At the PBEsol level, tetragonal Sc2Sr3O6 (I4/mmm) (+2.25% shear strain between [100] and [001]) shows an electron effective mass of 1.31 m₀.

According to PBEsol, tetragonal CoFe6Si7 (P4/mmm) has a polycrystalline transverse sound velocity of 3.949 km/s and an elastic-constant Debye temperature TD of 606.2 K.